First-principles data

formula, system, method, remark, Pz(film center)/Pz(bulk) [%]
orthorhombic (Pca2_1) ZrO2(001) ferroelectric capacitor with W(110) electrodes at zero bias, "single-domain ferroelectric 8 cation planes thick, misfit taken up by straining bcc W, abrupt interfaces, taking P = 0 for cubic fluorite", r²SCAN+rVV10, not checked against measurements, 105
parallel-plate capacitor of wurtzite-type Al0.67Sc0.33N(0001) with both Nb(110) plates grounded, "film thickness: 8 cation planes, alloy order: zigzag minority-cation chains, electrodes: bcc Nb strained to the film, interfaces: abrupt, single domain", r²SCAN+rVV10, not checked against measurements; the electrode is strained by up to 5.1%, 101
orthorhombic (Pca2_1) Hf0.5Zr0.5O2(001) ferroelectric capacitor with Mo(110) electrodes at zero bias, "8 cation planes thick, ordered alloy, bcc Mo strained to fit the film, abrupt single-domain model, polarization counted from cubic fluorite, with Nb in place of all the outermost cations and 1/2 O added for each outermost cation at its top interface, polarized toward the top interface", r²SCAN+rVV10, not checked against measurements, 102
orthorhombic (Pca2_1) Hf0.5Zr0.5O2(001) ferroelectric capacitor with W(110) electrodes at zero bias, "8 cation planes thick, ordered alloy, bcc W strained to fit the film, abrupt single-domain model, polarization counted from cubic fluorite, with Ti in place of all the outermost cations at its top interface, polarized away from the top interface", r²SCAN+rVV10, not checked against measurements, 103
wurtzite-phase AlN (0001) layer between two grounded C-terminated TiC (111) contacts, "tFE = 8 cation layers, TiC (rock salt) strained to the FE, abrupt interfaces, single domain", r²SCAN+rVV10, not checked against measurements, 105
orthorhombic (Pca2_1) HfO2(001) ferroelectric capacitor with Ir(111) electrodes at zero bias, "8 cation layers thick, fcc Ir strained to match the film, abrupt interfaces, single domain, polarization referenced to cubic fluorite", r²SCAN+rVV10, not checked against measurements; the electrode is strained by up to 6.4%, 104
ferroelectric orthorhombic (Pca2_1) Hf0.5Zr0.5O2(111) sandwiched between short-circuited Ir(111) electrodes, "ferroelectric: ordered alloy, 6 cation layers, single domain, electrodes: FCC Ir strained to the ferroelectric, interfaces: abrupt, polarization reference: cubic fluorite", r²SCAN+rVV10, not checked against measurements, 106
wurtzite-phase Al0.75Y0.25N (0001) layer between two grounded N-terminated TaN (111) contacts, "monodomain ordered-alloy ferroelectric (zigzag minority-cation chains) 8 cation layers thick, B1 TaN constrained to its in-plane lattice, abrupt interfaces", r²SCAN+rVV10, not checked against measurements; the electrode is strained by up to 7.8%; an electrode reconstructed, 102
ferroelectric orthorhombic (Pca2_1) ZrO2(111) sandwiched between short-circuited Ni(111) electrodes, "6 cation layers thick, fcc Ni strained to match the film, abrupt interfaces, single domain, polarization referenced to cubic fluorite", r²SCAN+rVV10, not checked against measurements, 105
(001)-oriented tetragonal BaTiO3 film (P4mm) sandwiched between shorted oxygen-terminated RuO2(110) electrodes, "11 cation planes thick, ending in TiO2, rutile RuO2 strained to fit the film, abrupt single-domain model", r²SCAN+rVV10, not checked against measurements, 57
a shorted capacitor of wurtzite Al0.67Sc0.33N (0001) between Hf-ended HfN(111) electrodes, "8 cation planes thick, ordered alloy with zigzag chains of the rarer cation, rock-salt HfN strained to fit the film, abrupt single-domain model", r²SCAN+rVV10, "not checked against measurements; a band edge is near the Fermi level in r2SCAN+rVV10, so carriers may spill into the film", 97
wurtzite Al0.67Sc0.33N(0001) capacitor with B-terminated ZrB2(0001) electrodes under short-circuit boundary conditions, "ZrB2 of AlB2 structure type constrained to the film's in-plane cell, ordered alloy 8 cationic layers thick with minority cations along zigzag chains, one domain, sharp interfaces", r²SCAN+rVV10, not checked against measurements, 107
tetragonal (P4mm) KNbO3(001) sandwiched between LaO-terminated LaNiO3(001) electrodes under short-circuit conditions, "abrupt interfaces, cubic-phase perovskite LaNiO3 strained to match a single-domain, NbO2-terminated film of 17 cation planes", r²SCAN+rVV10, "not checked against measurements; carriers spilled into the film in r2SCAN+rVV10, so barriers and fields reflect a pinned band edge, not the interface", 41
ferroelectric orthorhombic (Pca2_1) Hf0.5Zr0.5O2(111) sandwiched between short-circuited V(111) electrodes, "thickness 6 cation planes, chemically ordered alloy, bcc-V strained in plane to the ferroelectric, atomically sharp interfaces, monodomain, polarization with respect to the cubic fluorite phase", r²SCAN+rVV10, not checked against measurements; an electrode reconstructed, 105
wurtzite-phase Al0.67Sc0.33N (0001) layer between two grounded Ti-terminated TiN (111) contacts, "8 cation planes thick, ordered alloy with zigzag chains of the rarer cation, rock-salt TiN strained to fit the film, abrupt single-domain model, with 1/3 N removed for each outermost cation at its top interface, polarized away from the top interface", r²SCAN+rVV10, not checked against measurements; the electrode is strained by up to 5.6%, 107
wurtzite-phase Al0.67Sc0.33N (0001) layer between two grounded C-terminated TiC (111) contacts, "thickness: 8 cation planes, alloy ordering: zigzag chains of the minority cation, electrodes: B1 TiC strained to the film, domain state: single", r²SCAN+rVV10, "not checked against measurements; the electrode is strained by up to 7.1%; an electrode reconstructed; an interface reacted; a band edge is near the Fermi level in r2SCAN+rVV10, so carriers may spill into the film", 91